Simulation summary

bare W(100), one impact of a neutral 8 eV He atom, incident along the normal, on a line that passes 0.70 Å from W at the top and 1.57 Å from W 1.5 Å below the top, slab at 0 K; r²SCAN molecular dynamics (remark: not checked against measurements; one trajectory, not a mean); residual broken-bond count in the slab: 0.00
atomic H adsorbed on Co/Si-terminated CoSi(100) precovered with 13.7 Si per nm², 1.17 nm² cell; r²SCAN+rVV10//rev-vdW-DF2 (remark: the same calculation in rev-vdW-DF2 missed its lab check on clean surfaces; the slab's lower magnetic state isn't used); formation energy with H2(g) as the reference state: -0.54 eV; weakening of adsorption relative to the clean surface (positive if weaker): -0.26 eV